Simulation summary

[r²SCAN+rVV10] free-standing Hf0.5Zr0.5O2 slab (parent phase: monoclinic P21/c, orientation: (001), cation layers: 6), Hf and Zr in alternate planes, 2×1 cell, bare, doped with 1 Si for Hf per 53 Å² cell, dopants in the outermost cation layer at the face with the lower vacuum level before doping (remark: not checked against measurements; includes a lasting rearrangement of the host): mean bond-vector displacement upon doping in cation plane 1, counted from the undoped film's higher-vacuum-level face = 0.02 Å, mean bond-vector displacement upon doping in cation plane 2, counted from the undoped film's higher-vacuum-level face = 0.02 Å, mean bond-vector displacement upon doping in cation plane 3, counted from the undoped film's higher-vacuum-level face = 0.03 Å, mean bond-vector displacement upon doping in cation plane 4, counted from the undoped film's higher-vacuum-level face = 0.08 Å, mean bond-vector displacement upon doping in cation plane 5, counted from the undoped film's higher-vacuum-level face = 0.26 Å, mean bond-vector displacement upon doping in cation plane 6, counted from the undoped film's higher-vacuum-level face = 0.56 Å